{"formula": "reaction Co(iPr-dad)2* → Co(iPr-dad)* + iPr-dad* on Co/Si-terminated CoSi(100) precovered with 3.8 I per nm²", "case": "1.56 nm² cell, iPr-dad: 1,4-diisopropyl-1,4-diazabutadiene", "xc": "rev-vdW-DF2", "remark": "this method missed its lab check on clean surfaces' barriers; the barrier may be too high, as the path starts above the reactants' lowest state; the search may have missed a lower arrangement of the layer; a lower path may have been missed; DFT didn't follow the whole path", "energy barrier for the surface reaction from the adsorbed initial state [eV]": 1.47}
{"formula": "fragmentation of surface-bound Ni(cyclo[C(CHCH3)CHCHCHCH]) into Ni and cyclo[C(CHCH3)CHCHCHCH] adsorbates on aluminum-terminated NiAl(100)", "xc": "rev-vdW-DF2", "remark": "this method missed its lab check; the saddle is mainly another motion than the bond's breaking", "energy barrier for the surface reaction from the adsorbed initial state [eV]": 0.61}